Calculated properties

[HSE06] monoclinic CuAuSe4 [#11]: calculated Eg^dir = 1.15 eV